Computed values

## NbMoCo<sub>6</sub> (space group No. 187)
PBEsol results
intrinsic resistivity at 300 K: 14.5 μΩ·cm

## CsCl-type ScRu
PBEsol results
intrinsic resistivity at 300 K: 7.9 μΩ·cm